Simulation summary

Calculations on Zr2C3 (Cmcm) with GGA-PBEsol yield an E_f of -0.14 eV/atom. Calculations on AlNi2B2 (Cmmm) with GGA-PBEsol yield an E_f of -0.27 eV/atom. With LDA, we obtain for RbKTiCl6 (I-4) (remark: doubtful: it includes the strain energy of another functional's geometry) an E_f of -1.99 eV/atom. Calculations on Ge2SnSiO8 (Imm2) with r²SCAN yield an E_f of -2.06 eV/atom. With mBEEF, we obtain for Al3RhNi2 (P3m1) an E_f of -0.38 eV/atom. Calculations on VNb3S8 (P-6m2) with r2SCAN+rVV10 yield an E_f of -1.25 eV/atom. With mBEEF, we obtain for V2Cu5Pd (P-4m2) an E_f of 0.07 eV/atom. With LDA, we obtain for Pd2CuGa (P4/mmm) an E_f of -0.50 eV/atom. With GGA-PBEsol, we obtain for WLi2F6 (P-31m) (ordered, space group P-31m, 33% unlike pairs) an E_f of -2.09 eV/atom. With SevenNet-l3i5 (machine-learned potential), we obtain for V5Al2C3 (R-3m) an E_f of -0.56 eV/atom. Calculations on SnPd3 (Fm-3m) with TM yield an E_f of -0.55 eV/atom. With GGA-PBEsol, we obtain for YScN2 (C2) an E_f of -1.93 eV/atom.